First-principles data

crystal	symmetry	case	method	non-4f unpaired-electron count for net charge +2	non-4f unpaired-electron count for net charge +1	non-4f unpaired-electron count for net charge -1
ceria (CeO2)	Fm-3m	Gd on Ce's site	DFT (r2SCAN)	1	0.0	0.0